Calculated properties

Zn5Ge4Ta2O18 (#148) by r²SCANh → theoretical VBM–CBM gap 4.77 eV
V17TmB36 (#65) by r2SCAN → ΔHf -0.76 eV/atom
η2-CuAl (C2/m), (001) surface by r2SCAN → surface energy 1.50 J/m^2
ScTlSiSeS3 (#4) by r2SCAN → shear elastic modulus 15 GPa, Young's modulus 38 GPa
Si5O4Se6 (#82) by PBEsol → temperature coefficient of the bandgap dE_g/dT around 300 K, excluding thermal expansion -1.053 meV/K, ε∞ (PBEsol) 3.10, PBEsol static relative permittivity εr 3.9, ⟨ħω⟩ of the polar modes (PBEsol) 73 meV
(0001)-oriented SnCa5Te6 surface (#164) by r²SCAN+rVV10 → ionisation energy 4.95 eV
V3CuO9 (#15) by r2SCAN → shear elastic modulus 29 GPa, Young's modulus 70 GPa
ScYN2 (#227) by r2SCAN → ΔHf -2.01 eV/atom
Ga3F8 (Immm) by DD-r²SCANH with spin-orbit coupling → minimum direct energy gap less the fundamental gap with the dielectric-dependent hybrid DD-r²SCANH 0.11 eV
RuCoSi2 (#4) by r2SCAN → theoretical minimum direct band gap 0.12 eV
Zn2Co2B (#12) by LDA (remark: the magnetic order is undecided) → maximum local magnetic moment 0.52 μ_B, volume magnetization μ0M 0.19 T, absolute value of the spin polarization at EF 24 %, energy of the lowest non-ferromagnetic order relative to the ferromagnetic state 0.0 meV per magnetic atom
ZnMg3O4 (#8) by r2SCAN → ΔHf -2.56 eV/atom
HfSm2N3 (#71) by r2SCAN (remark: 4f moments left out) → net magnetization 0.00 μ_B/atom
Mo2InNaO8 (#82) by HSE06 → theoretical minimum direct band gap 3.42 eV, theoretical band gap including spin-orbit coupling 3.35 eV
(001)-oriented CrCs2O4 surface (#62), no spin by r²SCAN+U → ionisation energy 5.36 eV
RhY6Te5 (#12) by r²SCAN+rVV10 → volume 28.9 Å³ per atom